1. ScMg$_3$B$_8$ [Fmmm, orthorhombic]: DFT (r2SCAN) shear modulus 144 GPa, Young's modulus 334 GPa